Compound & System & Functional & Remark & Core-level N 1s binding-energy shift (relative to N bonded to 2 C and Ti in gaseous Ti(NMe2)4, after adding the adsorbate-free surface's work function) [eV] \\
\hline
Ru(0001), with a quarter layer of O in hcp hollows (2×2) & N atom (bonded to 2 C and Ti, and to Ru of the surface; one of 2 alike) of intact adsorbed Ti(NMe2)4, coverage 0.99 per nm² & RPBE ΔSCF on r2SCAN+rVV10 geometries & not checked against measurements & 0.32 \\